Simulation summary

## Mo [Im-3m], cleavage through a sheet of La on Mo sites in the (100) plane, 2.52 La per nm² or 1 per 4 primitive cells of the plane, neutral cell, cut between atomic planes 1.58 Å apart
r2SCAN results
remark: not checked against measurements; r2SCAN probably overstates the clean faces' magnetism
relaxed work of separation W_sep (both surfaces combined): 4.69 J/m^2

## amorphous In-Ga-Zn oxide (In:Ga:Zn = 5:1:3), Zn atom (bonded to 4 O; 3.01 Å from the defect) at interstitial H (charge -1; as a hydroxyl; nearest metals Zn at 2.3 Å, In at 2.6 Å, Ga at 2.8 Å, In at 2.9 Å and Zn at 3.0 Å)
LAK on r²SCAN geometries results
remark: such values missed their lab check; a learned potential made the glass; it may ionize in a larger cell; metals trap two of the electrons, and in HSE06 such forms are almost never as stable as charge +1
C_Q(⁶⁷Zn): -20.3 MHz

## α-Ga2O3:Hf (R-3c) with Hf_Ga on 6.25% of Ga sites, 2.6×10²¹ cm⁻³, neutral dopants on a regular lattice, r2SCAN cell of the dopant-free crystal, SOC off
r2SCAN results
remark: the same calculation in HSE06 missed its lab check
electron effective mass from the plasma frequency (undoped host, rigid bands, same n): 0.538 m0
unscreened plasma energy E_p for an equal density of conduction electrons in the frozen band structure of the undoped crystal: 2.58 eV

## Rh monomer at an A step (square microfacet) on Au(111)
transition-state theory on r²SCAN+rVV10 results
remark: this method missed its lab check on barriers; the adatom is metastable, as it's lower once it enters or rearranges the surface; only a scale, as the barrier is under 3 kT
hop frequency per pathway on the terrace at 250 °C: 1.4e+11 s⁻¹
hop frequency per pathway on the terrace at 400 °C: 2.5e+11 s⁻¹

## amorphous Ga-Zn oxide (Ga:Zn = 1:5), Zn atom (neighbours O at 1.93, 1.99 and 2.13 Å; H at 1.61 Å; nearest metal Ga at 2.69 Å; 1.61 Å from the defect) at an O vacancy holding one H (charge -1; as H on metal; the missing O was bonded to 1 Ga and 3 Zn; nearest metals Ga at 1.6 Å, Zn at 1.8 Å, Zn at 2.1 Å, Zn at 2.7 Å and Ga at 3.2 Å)
r²SCAN ΔSCF results
remark: not checked against measurements; a learned potential made the glass; metals trap two of the electrons, and in HSE06 such forms are almost never as stable as charge +1; without the cell's charged background, about 0.2 eV higher per unit of positive charge
Zn 2p XPS binding energy shift vs. the mean over Zn atoms in the defect-free film: 0.38 eV

## a Ge dangling bond (backed by two Si and one Ge) near the interface of SiO2 on relaxed Si0.25Ge0.75(001), 0.9 Å into the Si0.25Ge0.75 from interface 1, total charge 0, reaction: Ge-H → H in one of that atom's back bonds
r²SCAN + transition-state theory with a kT/h prefactor results
remark: one path at one site in one model; the same calculation in HSE06 missed its lab check
log10(k_f/s⁻¹) with zero-point energy correction at 125 °C: -6.4
log10(k_f/s⁻¹) with zero-point energy correction at 400 °C: 1.7

## monoclinic HfO2 [P21/c], B on Hf's site, charge +3, B relaxed off the site, like an interstitial beside a vacancy, no free-carrier scattering, 1e20 defects/cm³, averaged over directions
HSE06 (partly with r²SCAN force constants) + T-matrix and Boltzmann transport results
remark: the same calculation in r2SCAN missed its lab check on dopants that give free carriers; the defect's scattering is probably a little low; the host's anharmonic force constants fit less well than usual
κ_L (300 K, defect IFC perturbation only): 8.58 W/(m K)

## amorphous multicomponent oxide with In, Ga and Zn cations in a mole ratio of 2:1:1, O atom (bonded to 2 In and 1 Zn; to 3 In and 1 Zn without the defect; 3.06 Å from the defect) at an O vacancy (charge +2; the missing O was bonded to 1 In and 2 Ga; nearest metals Ga at 1.7 Å, Ga at 2.2 Å, In at 2.3 Å, Zn at 3.1 Å and In at 3.3 Å)
r2SCAN results
remark: not checked against measurements; a learned potential made the glass; includes a lasting rearrangement of the glass; without the cell's charged background, about 0.2 eV higher per unit of positive charge; with the core hole its sign may differ
initial-state chemical shift of the O 1s binding energy from its mean in the defect-free film: -0.14 eV
O 1s binding energy shift without final-state effects, relative to the same atom in the absence of the defect: -0.33 eV

## hydroxylated (111)-oriented slab of bixbyite In2O3 with 3.4 bridged OH groups per nm², C atom (in C3H9Si; bonded to 3 H and Si; one of 3 alike) of reacted SiMe3Cl (split into C3H9Si (on O) and Cl (on In)), surface coverage 0.56 nm⁻²
HSE06 ΔSCF on r²SCAN+rVV10 geometries results
remark: its lab check passed, but had no case like this; other products may be lower
BE(C 1s) relative to E_vac of the surface prior to adsorption (single-line experimental calibration): 287.89 eV

## Se vacancy decorated with H near the amorphous HfO2/monolayer WSe2 interface, defect depth 1.6 Å from interface 1, host monolayer WSe2
HISS results
remark: one site in one model; one charge is only metastable; includes a wider rearrangement of the stack; its depth differs with its charge; the same calculation in HSE06 missed its lab check
ε(-2/-3) − E_VBM (monolayer WSe2): 2.05 eV

## hexagonal La2O3 [P-3m1], Ge on La's site, net spin 1 μB at charge 0 and 0 μB at charge -1, in a metastable form at charge -1
DD-r²SCAN results
remark: one charge is never the lowest (negative U); the host also self-traps holes; such values missed their lab check
vertical photoluminescence energy for hole capture at charge -1: 1.67 eV
vertical valence-band-to-defect transition energy, initial charge 0: 5.29 eV

## amorphous In-Zn mixed oxide with a molar In-to-Zn ratio of 1:5, Zn atom (bonded to 4 O; to 5 O without the defect; 3.43 Å from the defect) at an O vacancy holding one H (charge +1; as H on metal; the missing O was bonded to 2 In and 1 Zn; nearest metals Zn at 2.0 Å, In at 2.1 Å, In at 2.5 Å, Zn at 2.8 Å and Zn at 3.2 Å)
LAK on r²SCAN geometries results
remark: such values missed their lab check; a learned potential made the glass; the sign means little, as η is near 1
C_Q(⁶⁷Zn): -16.5 MHz